Calculated properties

Within RPBE//rev-vdW-DF2, RhCl(ads) on (Al,Rh)-terminated RhAl(110) with Cl preadsorbed at 4.0 nm⁻² (1.01 nm² surface supercell) (remark: the same calculation in rev-vdW-DF2 missed its lab check on clean surfaces) is found to have a formation energy with Rh(s), HCl(g) and H2(g) as reference states of 0.22 eV and a change in E_ads with respect to the pristine surface (positive = less strongly bound) of 0.19 eV. Within rev-vdW-DF2, RhCl(PF3)2 on Rh(111) with 11.4 preadsorbed Al atoms per nm² (1.57 nm² surface supercell) (remark: the surface itself rearranges; the layer rearranges into a lower form than its reference; an adsorbed state may be short-lived; it may split as it lands; the search may have missed a lower arrangement of the layer) is found to have a shortest Rh–Al bond length between adsorbate and surface of 2.49 angstrom, a shortest Cl–Al bond length between adsorbate and surface of 2.21 angstrom, an adsorbate Rh–Cl bond length of 2.76 angstrom, a maximum Rh–P bond distance in the adsorbate of 2.22 angstrom and a maximum F–P bond distance in the adsorbate of 1.59 angstrom. Within LAK on r2SCAN geometries, an O atom (neighbours Ga at 1.90 Å (which has 5 O), Zn at 1.93 Å (4 O), Zn at 1.97 Å (5 O), In at 2.64 Å (5 O); 2.66 Å from the defect) at an O vacancy (charge +2; the missing O was bonded to 2 In, 1 Ga and 1 Zn; nearest metals In at 2.4 Å, In at 2.5 Å, Ga at 2.6 Å, Zn at 2.9 Å and Zn at 3.0 Å) in amorphous phase of In-Ga-Zn-O with 3:2:1 cation stoichiometry (remark: such values missed their lab check; a learned potential made the glass) is found to have a C_Q (e²qQ/h) of ¹⁷O of -2.79 MHz and a ηQ of 0.48. An O atom (neighbours Zn at 1.99 Å (which has 4 O), Zn at 2.02 Å (4 O), Zn at 2.02 Å (4 O), In at 2.21 Å (5 O); 2.44 Å from the defect) at an O vacancy (charge +2; the missing O was bonded to 2 In and 2 Zn; nearest metals Zn at 2.0 Å, In at 2.4 Å, Zn at 2.6 Å, In at 2.9 Å and Zn at 3.3 Å) in amorphous In-Zn-O with In:Zn = 1:5 (convolved with a 1 eV broadening function, energies calibrated on the observed peak of ZnO) was studied in r2SCAN with half a core hole (remark: such values missed their lab check; a learned potential made the glass), where its O K-edge absorption onset at a cross section of 0.25 Mb equals 530.93 eV, its O K-edge XAS centroid (528–548 eV) equals 538.64 eV, its 1st peak energy in O K-XANES (of 4 peaks) equals 532.0 eV, its position of the 2nd of 4 oxygen K-edge absorption peaks equals 534.6 eV, its O K-edge absorption peak energy (3rd of 4 peaks) equals 539.0 eV and its energy of the 4th of 4 peaks in the oxygen K-edge X-ray absorption spectrum equals 546.0 eV. Within r2SCAN molecular dynamics, one impact of a neutral 25 eV Ne atom on rearranged NH2/NH-functionalized a-Si3N4 surface (normally incident, aimed 1.12 Å from N at depth 4.2 Å and 0.41 Å from Si at depth 5.2 Å, substrate temperature 0 K, depths relative to the highest substrate atom, negative above it) (remark: one trajectory, not a mean; a learned potential made the glass) is found to have an E_kin,slab(t = 0.8 fs) of 0.00 eV, an E_kin,slab(t = 5 fs) of 0.00 eV, an E_kin,slab(t = 9.3 fs) of 0.00 eV, an E_kin,slab(t = 13.5 fs) of 0.01 eV, an E_kin,slab(t = 17.7 fs) of 0.01 eV and an E_kin,slab(t = 21.9 fs) of 0.02 eV. Within r2SCAN meta-GGA, an ordered alloy with aluminum at a site fraction x = 1/16 on the tungsten sublattice of W [Im-3m] (W15Al cell in Pm-3m, no net charge) (remark: good to about 1 Å³) is found to have a misfit volume per Al solute atom with respect to the pure host of -1.8 Å3. The reaction Si2H5* + H* → SiH2* + SiH4(g) (elimination from an adsorbed fragment; the group's SiH3 leaves with the other site's H) at two bonded surface atoms (Ge-Si2H5 and Ge-H) on H-terminated Ge(110) except at the reaction site (surface cell area 1.36 nm²) was studied in transition-state theory on RPBE//r2SCAN+rVV10 (remark: not checked against measurements), where its log10 of k in 1/s for the activated step at a temperature of 300 °C equals -3.9, its log10 of k in 1/s for the activated step at a temperature of 400 °C equals -1.3 and its log10 of k in 1/s for the activated step at a temperature of 500 °C equals 0.6. gaseous CF3CH=CHCF3 (name: (E)-1,1,1,4,4,4-hexafluoro-2-butene) was studied in binary-encounter-Bethe (BEB) theory on G0W0 levels//ωB97X-D3(BJ) (remark: not checked against measurements), where its total ionisation cross section σ_ion for 200 eV electrons equals 12.3 Å², its total ionisation cross section σ_ion for 500 eV electrons equals 8.11 Å² and its total ionisation cross section σ_ion for 1000 eV electrons equals 5.16 Å². Within r2SCAN meta-GGA, interstitial chlorine (Cl_i) in Ta2N [P-31m] (alternative local-minimum site for Cl (6 Ta, 1 N neighbours, host N displaced off lattice), 2.06 Å from the nearest ideal Ta position) (remark: rough, from a coarse k-mesh) is found to have a relaxation volume ΔV_rel of 13.8 Å3. Within transition-state theory on HSE06-D3(BJ)//r2SCAN+rVV10, the reaction O-H* + O-Mg(OH)* → (O)2Mg* + H2O (condensation; following O-H* + MgCp2 → O-Mg(C5H5)* + CpH and then O-Mg(C5H5)* + H2O → O-Mg(OH)* + CpH; the grafted Mg is bonded to one O and two OH of the surface) on α-Al2O3(0001) hydroxylated to 15.3 bridging OH/nm² (1.37 nm² surface cell) (remark: not checked against measurements; the products lie above the transition state) is found to have a decimal log of the per-second rate constant for surmounting the reaction barrier at 100 °C of 9.8, a decimal log of the per-second rate constant for surmounting the reaction barrier at 200 °C of 10.4, a decimal log of the per-second rate constant for surmounting the reaction barrier at 300 °C of 10.8 and a decimal log of the per-second rate constant for surmounting the reaction barrier at 400 °C of 11.1. Within PBE0-D3(BJ)//ωB97X-D3(BJ), the gas-phase dissociative electron attachment e⁻ + WO2(NEt2)2 → WO2(NEt2) + NEt2⁻ (remark: not checked against measurements) is found to have a minimum energy thermochemically required for the reaction at 0 K of 3.22 eV. Within rev-vdW-DF2, BH2 on Ru(10-15) with 11.8 preadsorbed B atoms per nm² (1.35 nm² surface supercell) is found to have a shortest B–Ru bond length between adsorbate and surface of 2.16 angstrom, a shortest H–Ru bond length between adsorbate and surface of 1.73 angstrom and a maximum B–H bond distance in the adsorbate of 1.38 angstrom. the reaction Ir(C2H4)2(Cp)* → Ir(cyclo[CCHCHCHCH])(C2H4)2* + H* on Ir(111) precovered with 1.9 (Cp) per nm² (1.61 nm² surface supercell) was studied in harmonic transition-state theory on RPBE//rev-vdW-DF2 (remark: the layer has a lower arrangement that the search missed; the barrier may be too high, as the path starts above the reactants' lowest state; any barrier to entering the layer is left out; may be too fast, as any rise to the separated fragments isn't counted), where its log10(reaction probability per collision from the gas) at 300 °C, site blocking by the layer ignored equals -14.5. Within r2SCAN+rVV10, the etch step (*O)SiF3 + HF(g) + H2O(g) → *OH + H2O(g) + SiF4(g) (HF breaking the last Si-O back bond, with H2O as the proton's relay; once the site has reacted with 2 HF) on amorphous SiO2 with 4.1 F per nm² (at the Si that starts bonded to F at 1.56, F at 1.57, F at 1.57 and O at 1.60 Å, whose 1.60 Å bond breaks, 1.45 nm² cell) (remark: not checked against measurements; one patch of a glass that a learned potential made; one site of one small amorphous model; the surface is metastable, as it has a lower form) is found to have an energy of co-adsorption of both molecules prior to reaction (exothermic negative) of -1.21 eV, an energy of reaction for infinitely separated reactants and products of 0.00 eV, a reaction energy ΔEr (free reactants to adsorbed products, desorption excluded) of -1.04 eV and an E_des (both gaseous products together) of 1.05 eV. barium and tungsten co-doped Hf0.5Zr0.5O2, antipolar orthorhombic phase (Pbca), at 3.12% and 3.12% of cation sites, respectively (relaxed lattice parameters and positions (zero stress), one Hf15Zr15BaWO64 SQS, no configurational averaging) was studied in GGA-PBEsol (remark: not checked against measurements), where its computed band gap (counting any defect levels) equals 2.12 eV. The etch step *Ga + *NH2 + HCl(g) → *Ga-Cl + NH3(g) (HCl turning NH2 into NH3) on GaN(10-10) with each topmost Ga capped by one NH2 and each topmost N by one H (0.99 nm² supercell) was studied in rev-vdW-DF2//r2SCAN+rVV10 (remark: not checked against measurements), where its energy of reaction for infinitely separated reactants and products equals -0.93 eV and its energy of the separated products relative to the separated reactants for the best site found equals -1.09 eV. Within HSE06 on r2SCAN+rVV10 geometries, 2H-MoTe2 (P63/mmc) with Sb on 2.08% of the Te sites (5.4×10²⁰ cm⁻³) (bulk layered crystal, periodic array of neutral dopants, at the undoped r2SCAN+rVV10 lattice, no spin-orbit coupling) (remark: this method missed its lab check; the sampled k-points may miss some valleys) is found to have an optical mass of the pristine host at the same hole density with compensating jellium of 1.09 m₀ and a bare plasma energy of the undoped host with the same number of holes in jellium of 0.828 eV. Within r2SCAN+rVV10, the band of the antisymmetric Si-C stretch of CH3 bonded to Si (mixed with the rock of CH3 bonded to Si; 2 modes per cell) at the reacting site after the step Si-H* + SiMe3(NMe2) → Si-SiMe3* + HNMe2 on hydrogen-terminated silicon (111) with one hydrogen atom on every surface atom (1.2 nm² supercell) (remark: the product may have lower forms) is found to have an intensity-weighted ⟨ν̃_harm⟩ of 689 cm⁻¹ and a vibrational wavenumber in the harmonic approximation with hydrogen exchanged for deuterium of 542 cm⁻¹. A Ga atom (with a share of the trapped electrons; neighbours O at 1.88, 1.91 and 1.96 Å; nearest metal In at 2.65 Å; 3.05 Å from the defect) at interstitial H (charge -1; as a hydroxyl; nearest metals Ga at 2.4 Å, Zn at 2.6 Å, In at 2.8 Å, Ga at 3.0 Å and Ga at 3.1 Å) in amorphous phase of In-Ga-Zn-O with 2:3:1 cation stoichiometry was studied in LAK ΔSCF on r2SCAN geometries (remark: not checked against measurements; a learned potential made the glass; metals trap two of the electrons, and in HSE06 such forms are almost never as stable as charge +1; includes a lasting rearrangement of the glass; without the cell's charged background, about 0.2 eV higher per unit of positive charge), where its Ga 2p BE shift vs. mean Ga BE of the defect-free film equals -0.35 eV. Within HISS, a magnesium substitutional on indium (Mg_In) in c-In2O3 (In site in a shell of 6 O, mean radius 2.19 Å, charge states +1 and 0 with net moments of 2 μB and 1 μB respectively) (remark: the same atoms are lower as another defect; such values missed their lab check) is found to have a vertical luminescence energy for conduction-band electron capture, initial defect charge +1 of 1.20 eV. the reaction NH* + O* → OH* + N* on Al/Ru-terminated RuAl(110) was studied in harmonic transition-state theory on optB88-vdW//rev-vdW-DF2 (remark: the same calculation in rev-vdW-DF2 missed its lab check on barriers), where its log10 of the forward reaction rate per site in s⁻¹ at unit coverages and 200 °C equals -0.9, its log10 of the forward reaction rate per site in s⁻¹ at unit coverages and 300 °C equals 1.6, its log10 of the forward reaction rate per site in s⁻¹ at unit coverages and 400 °C equals 3.3 and its log10(k_rev/s⁻¹) at 300 °C, per site at unit coverages equals 5.1. Within r2SCAN meta-GGA, the polar Pca2₁ phase of ZrO2 with 3.12 cat.% Zn and compensating vacancies on 1.56% of O sites ((111) film, -2% biaxial strain, Zr31ZnO63 SQS cell, homogeneous polarization switching via Pbcm with O crossing the cation planes) (remark: the same calculation in r2SCAN+rVV10 missed its lab check; real films switch at far lower fields) is found to have a homogeneous-switching coercive field from the path's steepest slope, forward of 13.5 MV/cm and a theoretical intrinsic coercivity from the steepest slope of the polarization-reversal path, backward of 13.9 MV/cm. Within PBEsol on HSE06 geometries, F on O's site next to N on O's site in ZrSiO4 [I41/amd] (charge +1, spin 1/2, about Cs symmetry, nucleus: O with 1 Si at 1.63 Å and 2 Zr at 2.12 to 2.30 Å, 2.78 Å from the atom with the most spin, mean of 2 alike) is found to have a ¹⁷O isotropic hyperfine coupling constant of -8.90 MHz, an axial component of the ¹⁷O hyperfine tensor, (A∥ − A_iso)/2 of -5.88 MHz, a ¹⁷O quadrupolar coupling constant CQ of -2.35 MHz and an integrated spin magnetization in the atom's Voronoi volume of 0.036 electrons. Within HISS, a Ga dangling bond (backed by three N) with added SH near the interface of Al2SiO5 on GaN(0001) (0.8 Å inside GaN from interface 1, Al2SiO5/GaN on the (0001) Ga face) (remark: one site in one model; a metastable level in HSE06; a lower structure may be missing; the passivant also bonds to other atoms; a nearby site is lower; a lower state of another sort isn't counted; its depth differs with its charge; the same calculation in HSE06 missed its lab check) is found to have a thermodynamic charge-state transition energy (+1/0) from the valence band top of GaN of 1.44 eV.